1. IrLuRb2O6 (Fm-3m): DFT-r2SCAN compression modulus 134 GPa
2. In3Pd2 (P-3m1): linear response in r²SCAN λep (r2SCAN) 0.24
3. GeB2Se5 (Pbcn): r²SCAN+rVV10 mean atomic volume 25.6 Å³ per atom
4. PdNi2Fe2As4 (P21/m): r²SCAN+rVV10 highest magnetic moment on any atom 2.37 μB, magnetization 0.00 T, spin polarization ratio at the Fermi energy (absolute value) 0.00 %, energetic preference for ferromagnetism over the lowest-lying alternative ordering -113 meV per magnetic atom
5. Si3S7 (P1): r²SCAN+rVV10 mean atomic volume 25.2 Å³ per atom
6. Ba3La2Sb4 (P21/c): DFT-r2SCAN mean atomic volume 38.1 Å³ per atom
7. Y3Al3V2O12 (Ia-3d): r²SCAN+U (remark: the magnetic order is undecided) highest magnetic moment on any atom 1.56 μB, magnetization 0.21 T, energetic preference for ferromagnetism over the lowest-lying alternative ordering 0.0 meV per magnetic atom
8. Mn3HfN (Pm-3m): DFT-r2SCAN magnetic moment 1.62 μ_B/atom